First-principles data

compound, symmetry, case, method, remark, result
GaAlB2N4, P3m1, -, HSE06@PBE, -, theoretical lowest direct bandgap 1.752 eV
BiTaTe2Se2, "P3m1, #156", -, DFT (LDA), doubtful: it includes the strain energy of another functional's geometry, ΔE_f -0.2 eV atom⁻¹
MgNiO2, R-3m, -, DFT (LDA), -, largest on-site spin moment 1.529 μ_B
Pb3SSe2, "C2/m, #12", +1.2% (001) biaxial strain, DFT (LDA), -, volume 26 Å³ per atom